Calculated properties

According to OFR2, GeSi9 (space group R3m) (remark: doubtful: it includes the strain energy of another functional's geometry) has a ΔHf of 0.0 eV/atom.
At the r2SCAN level, PdCl4 (palladium tetrachloride) (space group I4_1md) shows a volume per atom of 23 A^3/atom.
According to PBEsol, Ti6Nb4CoPd (space group I4/mmm) has a lattice parameter along the a axis of 4.421 Å, a cell length c of 19.43 Å, a density of 7.208 g/cm^3, an avg. NN distance rNN of 2.718 Å, a minimum first-shell distance around Pd of 2.671 Å and a largest Pd–ligand distance in the first coordination shell of 2.671 Å.
At the PET-OMat-S (machine-learned potential) level, MoSi2-type Ti2Pd (space group I4/mmm) (-1.5% biaxial strain in the (100) plane) shows an energy relative to the unstrained structure of 3.625 meV/atom and a mean in-plane stress σ∥ (positive = tensile) of -2.405 GPa.
At the PBEsol level, GaAlBP3 (space group P3m1) shows a transverse elastic wave velocity in the polycrystal of 4.330 km s⁻¹ and a ΘD (elastic) of 553.3 K.
According to HSEsol, PdNi5 (space group Cmmm) (remark: doubtful: the cell isn't fully relaxed) has a magnetization M of 0.8 μB/atom.
At the PBEsol level, TiN (titanium nitride) (space group P6_3/mmc) shows a D(E) averaged from about 0.4 eV below to about 0.4 eV above EF of 0.483 states/eV per atom.
According to EAM (force field), WMo8 (space group I4/mmm) (biaxially strained by +1.2% in the (100) plane) has an energy relative to the unstrained structure of 7.149 meV/atom and a mean in-plane stress σ∥ (positive = tensile) of 6.011 GPa.
According to HSE06, CsNaPtH2 (space group R3m) has a calculated direct band gap of 2.671 eV.
According to vdW-DF3-opt1, ZnSnP2 (zinc tin phosphide) (space group P-4m2) (biaxially strained by -2% in the (001) plane) has an energy relative to the unstrained structure of 6.545 meV/atom and a mean in-plane stress σ∥ (positive = tensile) of -2.373 GPa.
At the PBEsol level, ZrCuGe (space group P-62m) shows a bulk modulus of 145 GPa.
At the LDA level, AuSn2Sb (space group R-3m) shows a calculated band gap Eg of 0.0 eV.
At the HSE06 level, Al2At3 (space group I4_1/amd) (remark: doubtful: the k-mesh, or the interpolation on it, may be too coarse) shows a D(E) averaged from about 0.2 eV below to about 0.2 eV above EF of 0.174 states/eV per atom.
At the r2SCAN+D3(BJ) level, PdSe2Br6 (space group P-1) (under 4 GPa) shows a calculated band gap Eg of 1.0 eV.
According to rev-vdW-DF2, Ba2SiS4 (barium thiosilicate) (space group P2_1/m) (remark: doubtful) has a hole conductivity effective mass (directional harmonic mean) of 0.787 mₑ.
According to HSE06+BSE, BNbO4 (space group I-4) (with the lattice vectors of BVO4) has a ground-state direct-exciton binding energy of 1.911 eV, an energy of the lowest optically active exciton of 4.463 eV and a refractive index n at 589 nm with electron-hole interaction of 1.852.